Computed values

ClTaTe (P31m, No. 157) | r2SCAN+rVV10 | ρ 7.48 g/cm^3 | cohesive energy 4.81 eV per atom
Cr₄O₁₂Rb₃ (R3, No. 146) | r2SCAN+U | ρ 3.45 g/cm^3 | energy relative to competing phases 63 meV/atom
AsMn₂PoRb (I4mm, No. 107) | GGA-PBEsol | ρ 6.12 g/cm^3
CuPt₂Zn (I4/mmm, No. 139) | r2SCAN+rVV10 | ρ 15.83 g/cm^3 | energy relative to competing phases -8 meV/atom | cohesive energy 4.93 eV per atom | DOS at the Fermi level 0.35 per eV per atom
inverse Heusler Mn2RuSn (F-43m) | r2SCAN meta-GGA | ρ 8.86 g/cm^3 | cohesive energy 4.13 eV per atom | DOS at the Fermi level 0.73 per eV per atom
CNbW (P4/nmm, No. 129) | r2SCAN meta-GGA | ρ 12.20 g/cm^3 | energy relative to competing phases 58 meV/atom | cohesive energy 7.73 eV per atom | DOS at the Fermi level 0.45 per eV per atom
S₄TaTl₃ (R3c, No. 161) | GGA-PBE | ρ 5.25 g/cm^3 | energy relative to competing phases -74 meV/atom | cohesive energy 4.01 eV per atom
BaPtO3 (P63/mmc) | GGA-PBE | ρ 8.01 g/cm^3 | energy relative to competing phases -33 meV/atom | cohesive energy 4.86 eV per atom
CeOs2Ir2B4 (P42) | GGA-PBE | ρ 13.55 g/cm^3 | energy relative to competing phases 9 meV/atom | cohesive energy 7.25 eV per atom | DOS at the Fermi level 0.69 per eV per atom
Li2CaOs2O7 (I4/mmm) | r2SCAN meta-GGA | ρ 6.87 g/cm^3 | energy relative to competing phases 62 meV/atom | cohesive energy 5.22 eV per atom
LiMnP (P4/nmm, No. 129) | r2SCAN+rVV10 | ρ 3.18 g/cm^3 | energy relative to competing phases -78 meV/atom | cohesive energy 3.63 eV per atom [expt.: density = 3.05 g/cm³ (LiMnP type, measured density)]
Nb₂NiOs₅ (Cmcm, No. 63) | r2SCAN meta-GGA | ρ 17.11 g/cm^3 | cohesive energy 7.38 eV per atom | DOS at the Fermi level 0.86 per eV per atom